According to rev-vdW-DF2, a neutral N vacancy in Ca6Mg2N (Fm-3m) (36-atom cell) has a DOS near EF (about ±0.4 eV) of 0.887 states/eV per atom.
According to SCAN, V2WB6 (P6/mmm) has a DOS near EF (about ±0.4 eV) of 0.405 states/eV per atom.